β-GaO(OH) in Pmn21 by r²SCAN → crystal density 5.39 g/cm3, formation energy ΔEcp relative to the most competing phases 14 meV per atom; vs measured: GaO(OH) (orthorhombic, Pnma): density 5.23 g/cm³ (298 K)
cristobalite-type BPO4 in I-4, No. 82 by DD-RSH-CAM → calculated energy by which the lowest direct gap exceeds the band gap with the DD-RSH-CAM functional 0.26 eV
cubic SnZnOsTi in F-43m, No. 216 by r²SCAN → enthalpy of formation -0.12 eV per atom
tetragonal Ti2K2Sb2O in I4/mmm, No. 139 by r²SCAN → average volume per atom 24.1 Å^3/atom
rhombohedral GdKO2 in R-3m, No. 166 by r²SCAN → crystal density 5.70 g/cm3, formation energy ΔEcp relative to the most competing phases -153 meV per atom, cohesive energy 5.56 eV per atom; vs measured: density 5.73 g/cm³ (α-NaFeO2 type, X-ray density)
cubic FeZn3Te4 in P-43m, No. 215 by GGA-PBE → magnetization M 0.00 μ_B/atom
orthorhombic ZnSrB2O5 in Ima2, No. 46 by GGA-PBE → average volume per atom 12.2 Å^3/atom
tetragonal Mg2CaSrSi2 in P4mm, No. 99, start: HSE06 by G0W0@HSE06 → lowest direct HSE06+G0W0 bandgap 0.56 eV, minimum direct gap minus fundamental gap (G0W0 on HSE06) 0.01 eV
tetragonal RbBF4 in P4/n, No. 85 by an optimally tuned hybrid (PBE-based) → tuned percentage of short-range HF exchange 48.6 %, quadratic spread of the Wannier function used to tune the functional 1.23 Å²
monoclinic Fe2O3H3Cl in Pm, No. 6 by r2SCAN+rVV10 → crystal density 3.39 g/cm3, formation energy ΔEcp relative to the most competing phases 69 meV per atom, cohesive energy 4.13 eV per atom
orthorhombic HfCaRbF7 in Cmcm, No. 63 by HSE → calculated minimum direct band gap 8.85 eV, crystal density 4.38 g/cm3, formation energy ΔEcp relative to the most competing phases -16 meV per atom
CsCrBr2Cl in Cc, transition: Néel by r2SCAN+rVV10 fit to orders → T_N^MF (total-energy mapping) 428 K, θCW (fit to energies of magnetic configurations) 302 K, width of the magnon spectrum from mapping the energies of magnetic orders onto a spin model 99 meV, magnon velocity from energy mapping 10.0 km/s
hexagonal HfCaS2 in P63/mmc, No. 194 by r²SCAN → magnetization M 0.00 μ_B/atom
TlAuF4 in Immm by HSE → calculated band-gap energy 3.53 eV
orthorhombic InAgLa2Se3S2 in Cmc21, No. 36 by r2SCAN+rVV10 → magnetization M 0.00 μ_B/atom
hexagonal TaRbSe3 in P63mc, No. 186 by HSEsol → calculated minimum direct band gap 0.33 eV, crystal density 5.82 g/cm3
monoclinic BiYSe3 in P2/m, No. 10 by GGA-PBE → enthalpy of formation -1.12 eV per atom
CaPdCl4 in P-421m by r2SCAN+rVV10 → formation energy ΔEcp relative to the most competing phases 86 meV per atom
orthorhombic NbRb2ClF6 in Fmm2, No. 42 by HSE06+D3 → average volume per atom 22.5 Å^3/atom
orthorhombic CrOF in Pnma, No. 62 by r2SCAN+U fit to orders, Monte Carlo → T_N (fit to magnetic configurations) 35 K
tetragonal TiAg2NaS4 in P-42m, No. 111 by r²SCAN → magnetization M 0.00 μ_B/atom
trigonal MgGeB2O6 in P-31c, No. 163 by G0W0@r2SCAN → calculated smallest vertical QP gap minus fundamental QP gap (G₀W₀ without e–h interaction) 0.00 eV
hexagonal PbAuLa in P63mc, No. 186 by r²SCAN → average volume per atom 27.3 Å^3/atom
tetragonal AgRbS in P4/nmm, No. 129 by r²SCAN → crystal density 4.87 g/cm3, cohesive energy 2.93 eV per atom